Calculations on a Σ13(134) GB in Mo containing an interstitial O impurity in cavity 1 with PET-MAD (a learned potential) yield a segregation energy normalised per defect of -2.44 eV, a grain boundary formation energy of 0.199 J m⁻² and an excess free volume of 0.356 Å.
With PET-MAD (a learned potential), we obtain for a Σ5(310) grain boundary in Mo with P for its tight atom a segregation energy normalised per defect of -2.08 eV and an excess free volume of 0.772 Å.